Computed values

## Cu2O (dicopper oxide) in Pn-3m, cubic, +3% uniaxial strain along [111]
GW (G0W0 from PBE) results
remark: doubtful: the result may have an error that comes from the set-up or the analysis
calculated direct band gap: 1.041 eV
observed: unstrained Cu2O (Pn-3m): band gap = 2.2 eV (direct)